Simulation summary

Q: What does ωB97M-V//r²SCAN+rVV10 give for the reaction O-SiH2(NHtBu)* + H2O → O-SiH2(OH)* + tBuNH2 (co-reactant's ligand exchange; following O-H* + SiH2(NHtBu)2 → O-SiH2(NHtBu)* + tBuNH2; the grafted Si is bonded to one O of the surface) on amorphous SiO$_{2}$ with 4.1 OH/nm² (cell cross-section 1.45 nm² parallel to the surface) (remark: not checked against measurements; one patch of a glass that a learned potential made)?
A: The adsorption energy prior to reaction, negative for binding is -0.43 eV and the energy change on going from the separated reactants to the separated products is -0.20 eV.